Calculated properties

At the r2SCAN meta-GGA level, Nb₃W (Pm-3n) (strained +1.12% in shear between [001] and [110]) shows a theoretical band gap of 0.00 eV.